Simulation summary

TASK predicts that substitutional In on an Hf site near the amorphous HfO2/amorphous InGaZn4O7 interface (0.6 Å from interface 2 in a-HfO2, coordinated by 7 O) (remark: one site in one model; shallow levels aren't counted) has an equilibrium trap charge state with EF at Ev of a-InGaZn4O7 of 1 e and a thermodynamically stable charge state for EF at the a-InGaZn4O7 CBM of -1 e.